Relaxed structures from a DFT study of S on As's site at the Ga core of the Frank partial of vacancy type in GaAs (F-43m)

They can include metastable forms and reference structures, such as a clean host or a free molecule. Learned potentials proposed many of the starting structures, and made any amorphous part.

The defect in the dipole's cell (As307Ga308S, charge +1), relaxed in r2SCAN:
616
Lattice="21.3215 -21.2769 -1.8854 20.0624 21.2769 1.9412 0 0 16.0337" pbc="T T T"
As 23.968 -11.874 0.049
Ga 26.287 -11.043 0.027
As 26.288 -8.58 0.031
Ga 28.528 -7.598 -0.007
As 33.072 -7.453 0.031
Ga 7.864 -6.641 0.043
As 28.498 -5.172 0.004
As 7.914 -4.171 0.031
Ga 30.563 -3.884 0.006
Ga 10.277 -3.618 -0.032
Ga 3.354 -2.958 0.03
As 24.054 -2.125 0.037
Ga 26.31 -1.28 0.008
As 3.498 -0.473 0.042
As 37.719 -0.354 0.05
As 19.11 -18.341 0.091
Ga 21.497 -17.579 0.093
As 21.584 -15.117 0.072
Ga 23.941 -14.339 0.059
Ga 16.949 -14.099 0.077
As 16.999 -11.636 0.07
Ga 19.344 -10.952 0.065
Ga 12.428 -10.404 0.077
As 19.37 -8.503 0.063
As 12.443 -7.949 0.089
Ga 21.69 -7.764 0.054
Ga 14.81 -7.39 0.059
Ga 35.279 -6.263 0.052
As 21.685 -5.319 0.055
As 14.842 -4.959 0.061
Ga 23.976 -4.556 0.052
Ga 17.185 -4.328 0.068
As 35.287 -3.735 0.053
Ga 37.647 -2.85 0.056
As 17.239 -1.91 0.091
Ga 19.55 -1.171 0.073
Ga 12.701 -0.594 0.095
Ga 14.954 2.119 0.217
Ga 29.674 -1.686 0.366
As 12.6 1.739 0.871
Ga 9.47 7.57 1.784
As 7.359 6.184 1.938
As 14.092 7.657 1.924
As 9.532 10.032 1.874
As 16.307 11.026 1.95
Ga 11.686 11.332 1.911
Ga 27.459 -14.291 2.033
As 27.472 -11.787 2.039
Ga 29.68 -10.616 2.009
As 29.749 -8.145 2.021
Ga 25.145 -7.774 2.039
Ga 31.89 -6.794 2.039
As 25.142 -5.321 2.04
Ga 27.396 -4.394 2.022
As 31.892 -4.277 2.029
As 4.505 -3.837 2.032
Ga 6.894 -3.168 2.034
Ga 34.063 -2.928 2.047
As 27.706 -1.961 1.995
As 7.173 -0.654 2.023
As 34.079 -0.299 2.043
Ga 4.814 0.316 2.021
Ga 31.909 1.022 2.045
As 22.99 1.177 2.042
Ga 25.303 1.931 2.013
As 4.969 2.818 2.01
As 32.168 3.495 2.028
Ga 7.376 3.605 2.017
Ga 34.554 4.041 2.025
As 25.307 4.341 2.013
As 18.537 4.525 2.044
Ga 27.647 4.923 2.017
Ga 20.824 5.304 2.026
As 34.654 6.524 2.012
As 27.725 7.355 2.002
As 20.845 7.742 1.992
Ga 30.102 7.863 2.005
Ga 23.16 8.477 1.995
Ga 16.337 8.584 1.963
As 30.123 10.319 1.997
As 23.188 10.92 1.981
Ga 25.527 11.602 1.987
Ga 18.614 11.865 1.964
As 25.562 14.05 1.977
As 18.637 14.321 1.955
Ga 20.978 15.102 1.966
As 21.045 17.562 1.959
As 22.682 -18.407 2.102
Ga 17.946 -17.487 2.094
As 25.118 -15.148 2.066
As 18.065 -15.009 2.08
Ga 20.426 -14.277 2.078
As 20.478 -11.814 2.068
As 13.547 -11.332 2.071
Ga 22.814 -11.048 2.056
Ga 15.899 -10.714 2.074
As 22.837 -8.589 2.053
As 15.919 -8.265 2.075
As 8.957 -7.567 2.054
Ga 18.265 -7.623 2.068
Ga 11.306 -6.963 2.063
As 18.287 -5.186 2.073
As 11.322 -4.48 2.07
Ga 20.597 -4.455 2.064
Ga 13.73 -4.113 2.067
As 20.682 -2.019 2.066
As 13.705 -1.718 2.076
Ga 22.982 -1.246 2.057
Ga 16.081 -1.074 2.083
Ga 38.959 0.456 2.052
As 16.256 1.317 2.093
Ga 18.521 2.096 2.063
Ga 13.993 5.264 2.127
As 11.568 4.748 2.537
As 12.745 1.5 3.387
As 10.848 6.888 3.661
Ga 12.896 8.281 3.905
As 12.89 10.715 3.924
As 15.149 14.25 3.945
As 17.505 17.598 3.95
As 19.973 20.875 3.949
Ga 26.274 -11.044 4.044
As 26.279 -8.581 4.046
As 12.447 -7.935 4.045
Ga 28.509 -7.584 4.026
As 33.073 -7.466 4.042
As 28.491 -5.182 4.033
Ga 24.011 -4.547 4.05
Ga 30.555 -3.901 4.029
Ga 3.355 -2.961 4.029
As 24.12 -2.112 4.049
Ga 26.375 -1.203 4.044
As 3.504 -0.477 4
Ga 1.167 0.396 3.996
As 30.55 0.515 4.045
Ga 35.373 0.524 4.039
As 26.409 1.167 4.043
Ga 21.862 2.02 4.049
Ga 15.04 2.114 4.028
As 8.554 2.613 4.045
As 35.625 3.053 4.033
Ga 3.751 3.65 3.995
As 28.743 4.125 4.042
As 21.916 4.452 4.036
Ga 31.129 4.496 4.04
Ga 24.224 5.183 4.035
Ga 17.431 5.348 4.046
As 31.214 6.948 4.018
Ga 33.579 7.487 4.019
As 24.275 7.613 3.997
As 17.439 7.781 3.987
Ga 26.612 8.274 3.985
Ga 19.735 8.585 3.998
As 26.642 10.707 3.985
As 19.749 11.033 3.975
Ga 29.015 11.25 3.998
Ga 15.131 11.771 3.953
Ga 22.076 11.792 3.984
As 22.12 14.25 3.973
Ga 24.474 14.966 3.983
Ga 17.469 15.128 3.957
Ga 19.875 18.398 3.958
As 19.112 -18.342 4.102
Ga 21.499 -17.583 4.107
As 21.582 -15.119 4.085
Ga 23.938 -14.344 4.074
Ga 16.95 -14.102 4.082
As 23.96 -11.878 4.063
As 17.002 -11.637 4.075
Ga 19.348 -10.949 4.072
Ga 12.437 -10.388 4.06
As 19.379 -8.498 4.069
Ga 21.701 -7.756 4.06
Ga 14.811 -7.368 4.085
Ga 7.857 -6.638 4.059
Ga 35.276 -6.262 4.057
As 21.711 -5.309 4.061
As 14.835 -4.931 4.095
Ga 17.184 -4.323 4.078
As 7.899 -4.165 4.063
As 35.279 -3.733 4.05
Ga 37.642 -2.848 4.063
As 17.246 -1.904 4.069
Ga 29.593 -1.69 4.121
Ga 19.558 -1.164 4.061
Ga 12.706 -0.785 4.135
As 37.716 -0.352 4.054
Ga 8.246 0.111 4.147
As 19.564 1.265 4.091
As 15.169 4.507 4.087
Ga 10.266 -3.642 4.176
Ga 11.026 3.094 4.251
As 10.351 -1.223 4.815
Ga 28.623 1.84 4.801
Ga 9.555 7.331 5.784
As 9.592 9.886 5.829
As 7.347 6.148 5.9
As 13.993 7.527 5.939
Ga 11.682 11.31 5.925
Ga 27.493 -14.313 6.047
As 27.486 -11.804 6.036
Ga 29.712 -10.667 5.958
As 29.769 -8.185 6.004
Ga 31.888 -6.787 6.038
Ga 27.404 -4.385 6.046
As 31.887 -4.266 6.046
As 4.469 -3.852 6.042
As 27.749 -1.952 6.046
As 34.135 -0.326 6.049
Ga 4.666 0.337 6.03
Ga 31.957 0.903 6.04
Ga 25.223 1.922 6.039
As 4.952 2.82 5.999
As 32.165 3.433 6.029
Ga 7.375 3.598 6.017
Ga 34.54 4.033 6.034
As 25.347 4.345 6.028
Ga 27.675 5.067 6.025
Ga 20.809 5.292 6.042
As 34.654 6.518 6.026
As 27.712 7.462 6.012
As 20.859 7.733 5.998
Ga 30.107 7.892 6.015
Ga 16.249 8.516 5.98
Ga 23.172 8.471 6.003
As 30.132 10.342 6.007
As 23.191 10.914 5.989
As 16.282 10.98 5.962
Ga 25.533 11.582 5.996
Ga 18.592 11.842 5.975
As 25.561 14.035 5.99
As 18.627 14.305 5.964
Ga 20.971 15.093 5.972
As 21.044 17.556 5.963
As 22.694 -18.407 6.114
Ga 17.944 -17.486 6.101
As 25.136 -15.149 6.075
As 18.062 -15.007 6.09
Ga 20.422 -14.276 6.086
As 20.477 -11.812 6.077
As 13.538 -11.31 6.077
Ga 22.811 -11.044 6.067
Ga 15.899 -10.726 6.079
As 22.838 -8.585 6.064
As 15.924 -8.282 6.076
Ga 25.145 -7.767 6.052
As 8.971 -7.574 6.061
Ga 18.267 -7.625 6.074
Ga 11.356 -7.091 6.077
As 25.149 -5.313 6.054
As 18.29 -5.191 6.077
As 11.408 -4.664 6.084
Ga 20.602 -4.458 6.065
Ga 13.741 -4.009 6.101
Ga 6.835 -3.169 6.064
Ga 34.074 -2.941 6.054
As 20.672 -2.024 6.067
As 13.854 -1.565 6.142
Ga 22.985 -1.256 6.055
Ga 16.202 -1.031 6.088
As 6.924 -0.638 6.084
Ga 38.968 0.454 6.059
As 22.949 1.169 6.051
As 16.058 1.372 6.134
Ga 18.389 2.111 6.08
As 18.509 4.536 6.07
Ga 13.896 5.078 6.073
As 12.106 3.437 6.385
As 10.381 -1.187 7.342
Ga 28.623 1.842 7.271
As 10.7 6.87 7.843
Ga 12.828 8.203 7.936
As 12.872 10.666 7.935
Ga 26.286 -11.044 8.045
As 26.288 -8.584 8.05
Ga 28.533 -7.617 8.025
As 33.068 -7.453 8.049
As 28.504 -5.204 8.045
As 7.914 -4.171 8.048
Ga 10.276 -3.617 7.985
Ga 3.354 -2.958 8.047
Ga 29.596 -1.692 7.951
Ga 26.374 -1.198 8.041
Ga 8.333 0.207 7.963
Ga 1.165 0.397 8.035
As 30.549 0.516 8.032
As 26.41 1.172 8.037
As 8.585 2.823 8.045
As 35.625 3.051 8.037
Ga 3.771 3.651 8.005
As 28.743 4.132 8.012
As 21.924 4.449 8.041
Ga 31.13 4.498 8.015
Ga 24.229 5.181 8.022
As 31.214 6.95 8.017
Ga 33.576 7.502 8.024
As 24.273 7.612 8.017
As 17.447 7.78 7.981
Ga 26.61 8.271 8.035
Ga 19.742 8.582 7.991
As 26.638 10.703 8.013
As 19.749 11.03 7.98
Ga 29.009 11.248 8.011
Ga 15.11 11.757 7.957
Ga 22.075 11.788 7.989
As 15.141 14.244 7.951
As 22.111 14.243 7.98
Ga 24.46 14.955 7.987
Ga 17.464 15.127 7.963
As 17.505 17.599 7.955
Ga 19.88 18.401 7.965
As 19.998 20.879 7.956
As 19.11 -18.341 8.107
Ga 21.497 -17.579 8.11
As 21.584 -15.117 8.089
Ga 23.941 -14.34 8.076
Ga 16.951 -14.097 8.093
As 23.968 -11.876 8.066
As 17.002 -11.633 8.087
Ga 19.347 -10.948 8.081
Ga 12.428 -10.403 8.095
As 19.378 -8.497 8.079
As 12.444 -7.949 8.106
Ga 21.699 -7.755 8.069
Ga 14.811 -7.389 8.075
Ga 7.864 -6.641 8.06
Ga 35.275 -6.261 8.068
As 21.708 -5.308 8.069
As 14.843 -4.958 8.077
Ga 24.007 -4.545 8.057
Ga 17.187 -4.327 8.081
Ga 30.557 -3.903 8.064
As 35.28 -3.732 8.065
Ga 37.643 -2.849 8.071
As 24.119 -2.11 8.06
As 17.245 -1.908 8.103
Ga 19.558 -1.171 8.08
Ga 12.7 -0.592 8.111
As 3.499 -0.472 8.059
As 37.718 -0.353 8.065
Ga 35.375 0.522 8.058
As 19.57 1.259 8.053
Ga 21.866 2.018 8.056
As 15.11 4.523 8.116
Ga 17.386 5.351 8.079
Ga 14.954 2.12 8.232
Ga 10.726 4.36 8.159
As 12.6 1.74 8.886
Ga 9.468 7.574 9.804
As 14.091 7.657 9.939
As 9.527 10.037 9.896
Ga 11.683 11.332 9.928
Ga 29.68 -10.616 10.038
Ga 27.396 -4.394 10.048
As 4.505 -3.836 10.049
As 7.173 -0.653 10.04
Ga 4.814 0.316 10.037
Ga 31.911 1.024 10.03
As 4.969 2.818 10.027
As 32.168 3.497 10.031
Ga 7.375 3.606 10.034
Ga 34.555 4.042 10.038
As 25.307 4.34 10.049
Ga 27.647 4.923 10.039
Ga 20.824 5.304 10.042
As 7.359 6.185 9.955
As 34.656 6.525 10.029
As 27.725 7.355 10.023
As 20.846 7.742 10.009
Ga 30.103 7.863 10.026
Ga 23.16 8.477 10.014
Ga 16.337 8.584 9.978
As 30.123 10.32 10.017
As 23.188 10.92 9.999
As 16.307 11.026 9.966
Ga 25.527 11.602 10.006
Ga 18.613 11.865 9.98
As 25.562 14.05 9.995
As 18.637 14.321 9.971
Ga 20.978 15.102 9.982
As 21.045 17.562 9.975
As 22.682 -18.408 10.119
Ga 17.944 -17.488 10.11
As 25.118 -15.148 10.083
As 18.064 -15.011 10.097
Ga 20.425 -14.278 10.094
Ga 27.459 -14.292 10.052
As 20.477 -11.815 10.084
As 27.472 -11.787 10.057
As 13.544 -11.339 10.088
Ga 22.813 -11.049 10.073
Ga 15.896 -10.718 10.09
As 22.836 -8.59 10.07
As 15.918 -8.268 10.091
As 29.748 -8.145 10.058
Ga 25.144 -7.774 10.057
As 8.957 -7.568 10.072
Ga 18.264 -7.625 10.083
Ga 11.306 -6.964 10.081
Ga 31.89 -6.794 10.058
As 25.142 -5.321 10.061
As 18.286 -5.188 10.085
As 11.322 -4.48 10.086
Ga 20.596 -4.456 10.071
As 31.893 -4.278 10.067
Ga 13.729 -4.113 10.082
Ga 6.894 -3.167 10.051
Ga 34.063 -2.929 10.064
As 20.681 -2.02 10.074
As 27.703 -1.961 10.084
As 13.704 -1.718 10.09
Ga 22.982 -1.246 10.055
Ga 16.08 -1.074 10.094
As 34.08 -0.298 10.054
Ga 38.959 0.456 10.067
As 22.99 1.177 10.063
As 16.256 1.317 10.108
Ga 25.303 1.93 10.068
Ga 18.521 2.096 10.077
As 18.537 4.524 10.06
Ga 13.992 5.264 10.143
As 11.568 4.749 10.552
As 12.744 1.5 11.402
Ga 29.677 -1.684 11.701
As 10.848 6.888 11.678
Ga 12.897 8.281 11.922
As 12.89 10.715 11.939
Ga 3.355 -2.961 12.045
As 3.503 -0.477 12.017
Ga 1.166 0.396 12.012
As 30.559 0.518 12.033
Ga 35.375 0.523 12.048
Ga 15.04 2.113 12.043
As 35.622 3.051 12.047
Ga 3.751 3.65 12.013
As 31.209 6.929 12.035
Ga 33.573 7.479 12.037
As 24.273 7.616 12.018
As 17.438 7.78 12.003
Ga 26.611 8.271 12.006
Ga 19.734 8.585 12.014
As 26.642 10.705 12.004
As 19.748 11.033 11.992
Ga 29.015 11.249 12.017
Ga 15.131 11.771 11.968
Ga 22.075 11.794 12
As 15.149 14.25 11.959
As 22.12 14.251 11.989
Ga 24.473 14.967 12
Ga 17.469 15.128 11.972
As 17.505 17.598 11.963
Ga 19.875 18.398 11.973
As 19.973 20.875 11.965
As 19.111 -18.342 12.118
Ga 21.498 -17.583 12.123
As 21.582 -15.12 12.101
Ga 23.938 -14.343 12.091
Ga 16.942 -14.111 12.099
As 23.961 -11.877 12.08
As 16.996 -11.646 12.091
Ga 19.341 -10.956 12.089
Ga 26.275 -11.042 12.062
Ga 12.434 -10.393 12.076
As 26.28 -8.577 12.065
As 19.37 -8.507 12.086
As 12.445 -7.939 12.061
Ga 21.691 -7.767 12.075
Ga 28.504 -7.564 12.059
As 33.077 -7.466 12.059
Ga 14.808 -7.371 12.101
Ga 7.857 -6.637 12.076
Ga 35.28 -6.265 12.073
As 21.687 -5.322 12.075
As 28.486 -5.149 12.074
As 14.833 -4.934 12.11
Ga 23.979 -4.558 12.055
Ga 17.181 -4.325 12.091
As 7.899 -4.164 12.08
Ga 30.562 -3.878 12.086
As 35.287 -3.736 12.063
Ga 37.646 -2.849 12.078
As 24.054 -2.128 12.072
As 17.239 -1.906 12.081
Ga 26.313 -1.286 12.08
Ga 19.549 -1.165 12.068
As 37.718 -0.353 12.069
As 26.405 1.098 12.087
As 19.558 1.264 12.107
Ga 21.854 2.02 12.066
As 8.554 2.613 12.062
As 28.735 4.099 12.059
As 15.169 4.506 12.103
As 21.914 4.452 12.054
Ga 31.123 4.471 12.057
Ga 24.22 5.187 12.061
Ga 17.43 5.348 12.062
Ga 10.267 -3.642 12.193
Ga 12.707 -0.785 12.151
Ga 8.247 0.111 12.164
Ga 11.027 3.093 12.267
As 10.352 -1.223 12.832
Ga 28.615 1.809 12.816
Ga 9.557 7.327 13.803
As 9.597 9.881 13.85
As 7.348 6.147 13.917
Ga 11.686 11.31 13.942
Ga 29.713 -10.668 13.974
As 29.774 -8.183 14.021
Ga 4.667 0.337 14.047
As 4.953 2.82 14.016
As 32.153 3.391 14.046
Ga 7.376 3.598 14.034
As 25.343 4.331 14.045
Ga 27.673 5.05 14.041
As 34.645 6.504 14.043
As 27.711 7.447 14.029
As 13.993 7.526 13.955
As 20.857 7.734 14.015
Ga 30.105 7.88 14.032
Ga 16.249 8.516 13.997
Ga 23.169 8.477 14.02
As 30.13 10.333 14.024
As 23.189 10.919 14.006
As 16.283 10.98 13.978
Ga 25.532 11.583 14.013
Ga 18.592 11.842 13.991
As 25.561 14.036 14.007
As 18.627 14.305 13.98
Ga 20.971 15.094 13.989
As 21.044 17.557 13.979
As 22.693 -18.406 14.131
Ga 17.941 -17.488 14.119
As 25.137 -15.149 14.092
As 18.06 -15.01 14.106
Ga 20.42 -14.279 14.102
Ga 27.493 -14.314 14.064
As 20.473 -11.816 14.094
As 27.488 -11.804 14.053
As 13.533 -11.319 14.094
Ga 22.807 -11.049 14.084
Ga 15.893 -10.732 14.095
As 22.827 -8.591 14.081
As 15.917 -8.288 14.093
Ga 25.134 -7.781 14.068
As 8.971 -7.575 14.077
Ga 18.26 -7.632 14.091
Ga 11.355 -7.093 14.093
Ga 31.894 -6.785 14.055
As 25.097 -5.326 14.071
As 18.279 -5.197 14.093
As 11.408 -4.665 14.1
Ga 20.588 -4.464 14.082
Ga 27.337 -4.402 14.063
As 31.911 -4.261 14.062
Ga 13.742 -4.011 14.117
As 4.469 -3.851 14.058
Ga 6.835 -3.168 14.081
Ga 34.097 -2.94 14.071
As 20.636 -2.03 14.084
S 27.482 -2.031 14.065
Ga 22.935 -1.258 14.072
Ga 16.202 -1.032 14.104
As 6.924 -0.638 14.1
As 34.153 -0.338 14.065
Ga 38.967 0.454 14.076
Ga 31.96 0.842 14.056
As 22.937 1.166 14.068
Ga 25.216 1.905 14.056
Ga 18.385 2.111 14.096
Ga 34.527 4.017 14.051
As 18.506 4.536 14.087
Ga 13.896 5.077 14.09
Ga 20.806 5.293 14.059
As 13.854 -1.566 14.159
As 16.054 1.37 14.15
As 12.107 3.434 14.4
Ga 28.615 1.811 15.289
As 10.382 -1.188 15.359
As 10.704 6.865 15.859
Ga 8.333 0.206 15.98
As 26.406 1.104 16.027
Ga 3.771 3.651 16.022
As 28.735 4.105 16.03
Ga 31.124 4.472 16.032
Ga 24.226 5.186 16.03
As 31.209 6.931 16.033
Ga 33.569 7.492 16.04
As 24.271 7.615 16.029
As 17.447 7.78 15.998
Ga 12.83 8.202 15.953
Ga 26.609 8.268 16.048
Ga 19.741 8.583 16.009
As 12.875 10.665 15.952
As 26.638 10.701 16.028
As 19.749 11.03 15.997
Ga 29.009 11.246 16.026
Ga 15.112 11.756 15.974
Ga 22.074 11.79 16.007
As 15.144 14.244 15.968
As 22.111 14.244 15.997
Ga 24.46 14.956 16.004
Ga 17.466 15.127 15.98
As 17.507 17.599 15.972
Ga 19.882 18.401 15.982
As 19.998 20.879 15.973
Ga 1.164 0.398 16.052
As 30.557 0.518 16.075
Ga 35.376 0.521 16.083
As 19.564 1.259 16.071
Ga 21.859 2.018 16.073
As 8.586 2.821 16.062
As 35.622 3.048 16.056
As 21.921 4.449 16.057
As 15.11 4.523 16.134
Ga 17.386 5.35 16.096
Ga 10.729 4.355 16.177
